Simulation summary

Within HSE06+BSE, Zn2HfO4 (zinc hafnium oxide) (Pbam) is found to have a refractive index at 589 nm with excitons of 2.079. Within r2SCAN, ScAl2B6 (scandium aluminum boride) (P6/mmm) is found to have a resistivity from phonons at 300 K (in the basal plane) of 22.46 μΩ cm, a resistivity from phonons at 300 K (along c) of 5.859 μΩ cm, an electron-phonon coupling constant λ of 0.437 and an electrons' mean free path at 300 K of 12.73 nm. MAX-phase Nb2GaC was studied in GAM, where its calculated band gap equals 0.00 eV. Cs2ZnCl2Br2 (I4/mmm) was studied in r2SCAN, where its formation energy equals -1.82 eV per atom.